DFT results

Formula; Symmetry; System; Functional; Outward relaxation of surface Ca atoms relative to the slab center [Å]; Outward relaxation of surface Te atoms relative to the slab center [Å]
rock-salt CaTe; Fm-3m; (100) surface, ending in CaTe over CaTe; r²SCAN+rVV10; -0.11; 0.08